Computed values

Crystal & Symmetry & Theory & Result \\
\hline
Cu$_3$Ca$_2$SbO$_6$ & R-3c, rhombohedral & DFT (r2SCAN) & bulk modulus 94 GPa \\
antiperovskite Mg$_3$AsN & Pm-3m, cubic & HSEsol & calculated band gap 2.28 eV \\